Calculated properties

P4/mmm TiAlN2(001) [rock salt (100)] on R-3m AgScO2(01-12) / r2SCAN+rVV10 with HSE06 band edges (remark: this method failed a lab check: a barrier's change between two metals on one substrate) / barrier height Φ_Bn: 0.71 eV / barrier height Φ_Bp: 2.81 eV